monoclinic V₆C₅ (C2/m) / PET-OMAD-S (machine-learned potential) (remark: without LO-TO splitting) / highest phonon wavenumber at q = 0 (without LO–TO splitting) 809 1/cm
Cs2TeS2 (Cmc21) / PET-OMat-S (machine-learned potential) (remark: without LO-TO splitting) / highest phonon wavenumber at q = 0 (without LO–TO splitting) 341 1/cm